Computed values

With DFT (r2SCAN), we obtain for the nitrogen-on-oxygen substitutional defect in amorphous indium-gallium-zinc oxide (In:Ga:Zn molar ratio of 1:3:2) (O site, original bond lengths Ga–O 1.79 Å, Zn–O 1.94 and 2.10 Å, In–O 2.41 Å) (remark: a learned potential made the glass; not checked against measurements, and a related check on crystals missed; one site in one model) a reaction energy of filling the O vacancy (negative if favourable) (from ½N2, charge 0 when empty and -1 when filled, Fermi level at the conduction band minimum) of 1.09 eV and a reaction energy of filling the O vacancy (negative if favourable) (from ½N2, charge +2 when empty and -1 when filled, Fermi level at the conduction band minimum) of 0.06 eV.
Calculations on the aqueous half-reaction [Cu(NH2OH)(H2O)5]²⁺ + e⁻ ⇌ [Cu(NH2OH)(H2O)3]⁺ + 2 H2O (ligand, in any protonation state: hydroxylamine) with ωB97M-V/SMD//B3LYP-D4 with 12 explicit outer waters (remark: the method's mean absolute error on like measurements is 0.19 V) yield a standard reduction potential vs SHE of 0.29 V.
With r²SCAN+rVV10, we obtain for a β-Ga$_2$O$_3$ film (C2/m phase, (100) orientation, free-standing, 6 cation layers) (indexed on a 12.2 × 3.0 × 5.8 Å cell, 2×1 cell, with 2 × (O replaced by 2 F) on each face per 35 Å² cell) (remark: not checked against measurements) a mean bond length in cation layer 1 (counted from the surface, mean of both faces) of 1.871 Å, a mean bond length in cation layer 2 (counted from the surface, mean of both faces) of 1.931 Å and a mean bond length in cation layer 3 (counted from the surface, mean of both faces) of 1.930 Å.
With HSE06 on r²SCAN+rVV10 geometries, we obtain for zinc-blende-type AlN alloyed with Y at a cation fraction of 50% (zero stress, one Al$_{24}$Y$_{24}$N$_{48}$ special quasirandom structure (SQS)) (remark: not checked against measurements) a highest filled level relative to the wurtzite phase's (aligned at the anions) of -0.07 eV and a lowest empty level relative to the wurtzite phase's (aligned at the anions) of -0.08 eV.
With r²SCAN+rVV10, we obtain for trimethylaluminium adsorbed on a full inhibitor layer of butanethiol (bound by BuSH → C4H9S* + ½ H2; 5.7 per nm²) on bare ruthenium(0001) (supercell area of 1.57 nm²) a shortest distance from the molecule's Al to an inhibitor's H of 2.41 Å, a height of the precursor's Al above the undisturbed layer's top heavy atom of 2.3 Å and a net Bader charge of the adsorbed molecule of 0.01 e.
Calculations on the hcp Ru(0001) / 7 atomic planes of bcc Ta(110) / hcp Ru(0001) junction (films in order from the bottom, supercell of 11/9/11 surface cells, strained ≤ 0.1% to match, close-packed rows of each film at 5° then 5° to those of the film below) with DFT-PBEsol (remark: the same calculation in r2SCAN missed its lab check; an idealized interface) yield a work of adhesion (between the Ta and the upper Ru) of 5.50 J/m².
Calculations on the ($\mathrm{Va_{Zr}}$–$\mathrm{Va_{O}}$) defect complex in monoclinic ZrO$_2$ (charge -1, spin 1/2, on the O site with 3 Zr at a mean 2.09 Å, about C1 symmetry, nucleus: O with 4 Zr at 2.16 to 2.29 Å, 2.76 Å from the atom with the most spin) with hybrid DFT (HSE06) (remark: this charge is never the stable one) yield a principal ¹⁷O hyperfine value (smallest in size) of -2.38 MHz, a principal ¹⁷O hyperfine value (middle in size) of -2.42 MHz, a principal ¹⁷O hyperfine value (largest in size) of -13.0 MHz and a core-polarization part of the isotropic ¹⁷O hyperfine coupling of 2.64 MHz.
With B2GP-PLYP-D3(BJ)//ωB97X-D3(BJ), we obtain for the gas-phase dissociative electron attachment e⁻ + FeBr(CO)3 → Fe(CO)3 + Br⁻ (remark: not checked against measurements; a ground state's spin is unsure; spin-contaminated) a thermochemical threshold energy at 0 K of -0.14 eV.
Calculations on monoclinic (P21/c) ZrO2 with Ti on 18.8% of the cation sites (stress-free, one quasi-random Zr26Ti6O64 cell) with r²SCAN+rVV10 yield an effective coordination number of Ti of 5.6, a mean bond length of Ti of 1.992 Å, an effective coordination number of Zr of 6.7, a mean bond length of Zr of 2.134 Å, an effective coordination number of O of 3.3 and a mean bond length of O of 2.107 Å.
With PBEsol on rescaled r²SCAN geometries, we obtain for (111) cleavage through a layer of substitutional Os on Al sites in cubic Al (#225) (osmium sheet concentration 3.63/nm², equivalent to 1 in every 4 primitive planar cells, neutral supercell, split at an interlayer distance of 2.30 Å) (remark: not checked against measurements) a relaxed work of separation (both faces together) of 2.27 J/m².
With CCSD(T)//ωB97X-D3(BJ), we obtain for the gas-phase EI fragmentation pathway SiCl$_3$(NH$_3$) + e⁻ → [SiCl$_3$]⁺ + NH$_3$ + 2e⁻ (remark: not checked against measurements) a thermochemical threshold energy at 0 K of 8.09 eV.
Calculations on a surface Hf atom (bonded to 6 O, and to O of the adsorbate; 1.6 Å below the adsorbate-free surface's top heavy atom; one of 2 alike) beside the adsorbed product of the step O-H* + Si(nPr)(OMe)3 → O-Si(nPr)(OMe)2* + MeOH on monoclinic HfO$_2$($\bar{1}$11) hydroxylated to 2.3 bridged and 2.3 terminal OH groups/nm² (0.76 nm⁻² coverage) with r²SCAN ΔSCF on r²SCAN+rVV10 geometries (remark: its lab check passed, but had no case like this; the product may have lower forms; less sure for a transition metal in a compound) yield a core-level Hf 4f7/2 binding-energy shift (relative to the substrate's own line) of 0.15 eV, an initial-state part of the Hf 4f7/2 shift (relative to the substrate's own line) of 0.02 eV and a final-state (screening) part of the Hf 4f7/2 shift (relative to the substrate's own line) of 0.13 eV.
Calculations on In on C's site in C (Fd-3m) (charge +1, 2 unpaired electrons) with hybrid DFT (HSE06) (remark: rough, as its spin state depends on the k-points) yield an on-site force constant of In (softest direction) of 34.3 eV/Å², an on-site force constant of In (intermediate direction) of 34.3 eV/Å² and an on-site force constant of In (stiffest direction) of 49.9 eV/Å².
With r²SCAN+rVV10, we obtain for the band of the symmetric N-H stretch of weakly hydrogen-bonded NH2 bonded to Si (the lower in wavenumber of 2 such; 4 modes per cell) on α-cristobalite SiO2(101) with 4.9 NH2 per nm² (1.6 nm² cell) (remark: not checked against measurements; one of several forms of this termination) an infrared intensity (per cell, field normal to the surface) of 18 km/mol.
With DFT (r2SCAN), we obtain for 4H-SiC (P63mc) with a substitutional In concentration of 1.0×10²¹/cm³ (2.08% of Si lattice sites) (charge-neutral periodic doping, hexagonal site bonded to 4 carbon atoms, cell fixed to the undoped r2SCAN lattice, dopant site symmetry 3m, no spin-orbit interaction) (remark: the same calculation in HSE06 missed its lab check; another form is close in energy, and other methods may prefer it) an optical effective mass (undoped host with as many holes in rigid bands) of 1.08 m_e and a unscreened plasma energy (undoped host with as many holes in rigid bands) of 1.13 eV.
Calculations on the reaction Si-O + HF → Si-F + H-O of one molecule with one Si-O bond in a-SiOCN containing 11 at.% H (Si$_{40}$O$_{40}$N$_{18}$C$_{10}$H$_{14}$ cell) (one scissile bond of 1.63 Å selected for a low-lying transition state, with 4 O around the target Si and 2 Si around the leaving O, whose other bond is at 144° to it) with r²SCAN on r²SCAN+rVV10 geometries (remark: the same calculation in r2SCAN+rVV10 missed its lab check on reaction energies; the glass is a bond-switching model) yield a reaction energy (from the free gas and the empty glass, negative if favourable) of -1.18 eV.
With DFT-PBEsol, we obtain for the band of the Mo-Cl stretch of Cl bonded to Mo (mixed with the motion of the slab's own bonds; one mode per cell) at the reacting site after the step Si-H* + MoO2Cl2 → Si-MoO2Cl* + HCl on Si(110), with one H on each top Si atom (1.3 nm² cell) (remark: the product may have lower forms) a mean length of the stretching bonds of 2.254 Å.
Calculations on AlCl3 on the pristine SrO-terminated (001) surface of tetragonal SrTiO3 (associative (non-dissociative) adsorption at 0.83 nm⁻²) with ωB97M-V//r²SCAN+rVV10 (remark: not checked against measurements; the real surface's reconstruction is left out; counts from the monomer, though the vapour can be largely dimers) yield an adsorption energy (negative if bound) of -4.59 eV.
Calculations on an O atom (bonded to 2 Ga and 1 Zn; 2.85 Å from the defect) at an O vacancy holding two H (charge 0; as two H on metals; the missing O was bonded to 2 In and 2 Zn; nearest metals In at 1.9 Å, In at 2.2 Å, Zn at 2.3 Å, Zn at 2.3 Å and Ga at 3.4 Å) in amorphous InGaZnO$_4$ with a low mass density of 5.24 g cm⁻³ with LAK on r²SCAN geometries (remark: such values missed their lab check; a learned potential made the glass) yield a quadrupole coupling C_Q of ¹⁷O of 4.12 MHz.
With r²SCAN+rVV10, we obtain for the point defect $\mathrm{Au_{Mo}}$ in 2H-MoS$_2$ (#194) a Bader charge of the Au atom (defect charge +1) of 0.29 e, a Bader charge of the Au atom (defect charge 0) of 0.31 e and a Bader charge of the Au atom (defect charge -2) of 0.30 e.
Calculations on the reaction 12 IrSi(s) + Si3H8(g) → 3 Ir4Si5(s) + 4 H2(g) with rev-vdW-DF2 (remark: not checked against measurements) yield an electronic reaction energy of -2.29 eV, a reaction free energy with each gas at 1 bar (200 °C) of -3.43 eV, a reaction free energy with each gas at 1 bar (300 °C) of -3.63 eV and a reaction free energy with each gas at 1 bar (400 °C) of -3.84 eV.
With r²SCAN+rVV10, we obtain for the polar Pca2₁ phase of HfO$_2$ with 3.12 cat.% Ce (zero stress, one Hf$_{31}$CeO$_{64}$ special quasirandom structure (SQS)) a mean static permittivity (at fixed strain) of 21.5, a static permittivity along the long axis a (at fixed strain) of 19.2, a static permittivity along b (at fixed strain) of 23.3 and a static permittivity along the polar axis c (at fixed strain) of 22.1.
With PBE0-D3(BJ)//ωB97X-D3(BJ), we obtain for the reaction SiH(OH)$_3$(g) + e⁻ → Si(OH)$_3$⁺(g) + H(g) + 2e⁻ (remark: not checked against measurements) a thermochemical threshold energy at 0 K of 10.71 eV.
With r²SCAN+rVV10, we obtain for zinc-blende-type Al$_{0.67}$Sc$_{0.33}$N alloyed with Gd at a cation fraction of 2.08% (zero stress, one Al$_{31}$Sc$_{16}$GdN$_{48}$ special quasirandom structure (SQS)) (remark: the same calculation in HSE06 missed its lab check; 4f levels left out) a theoretical band gap (counting any defect levels) of 3.06 eV.